| compound | space group | case | method | surface energy [J/m²] |
|---|---|---|---|---|
| CdZnGe$_{2}$O$_{6}$(0 0 1) | C2/c, No. 15 | 10.6 Å thick | BLYP | 0.88 |